Calculated properties

Crystal & Symmetry & Theory & Result \\
\hline
BaSbBr & P21/m & r²SCAN+rVV10 & mean phonon frequency (Ba) 89 cm-1; mean phonon frequency (Sb) 98 cm-1; mean phonon frequency (Br) 93 cm-1 \\
tetragonal bismuth chloride oxide & P4/nmm & r²SCAN+rVV10 & mean phonon frequency (Bi) 100 cm-1; mean phonon frequency (O) 392 cm-1; mean phonon frequency (Cl) 153 cm-1 \\
PrIn2Cl5 & Pnma & r²SCAN+rVV10 & mean phonon frequency (Pr) 111 cm-1; mean phonon frequency (In) 52 cm-1; mean phonon frequency (Cl) 142 cm-1 \\
Nb₃S₄ & P6₃/m & r²SCAN & mean phonon frequency (Nb) 181 cm-1; mean phonon frequency (S) 296 cm-1 \\
yellow-phase cesium tin iodide & - & r²SCAN+rVV10 & mean phonon frequency (Cs) 52 cm-1; mean phonon frequency (Sn) 78 cm-1; mean phonon frequency (I) 62 cm-1 \\
half-Heusler HoNiSb & - & r²SCAN & mean phonon frequency (Ho) 119 cm-1; mean phonon frequency (Ni) 162 cm-1; mean phonon frequency (Sb) 140 cm-1 \\
WMo3Se8 & P-6m2 & r²SCAN+rVV10 & mean phonon frequency (W) 166 cm-1; mean phonon frequency (Mo) 233 cm-1; mean phonon frequency (Se) 193 cm-1 \\
Ni₂GaSeS₂ & P1 & r²SCAN & mean phonon frequency (Ni) 161 cm-1; mean phonon frequency (Ga) 173 cm-1; mean phonon frequency (Se) 167 cm-1; mean phonon frequency (S) 283 cm-1 \\
C12H24INaO6 & R-3 & r²SCAN+rVV10 & mean phonon frequency (Na) 215 cm-1; mean phonon frequency (H) 1706 cm-1; mean phonon frequency (C) 831 cm-1; mean phonon frequency (O) 547 cm-1; mean phonon frequency (I) 38 cm-1 \\
MgAuO₂ & Cmmm & r²SCAN & mean phonon frequency (Mg) 291 cm-1; mean phonon frequency (Au) 137 cm-1; mean phonon frequency (O) 435 cm-1 \\
isoferroplatinum (FePt₃) & - & r²SCAN & mean phonon frequency (Fe) 173 cm-1; mean phonon frequency (Pt) 122 cm-1 \\
Ti2In2N & R-3m & r²SCAN & mean phonon frequency (Ti) 247 cm-1; mean phonon frequency (In) 111 cm-1; mean phonon frequency (N) 500 cm-1 \\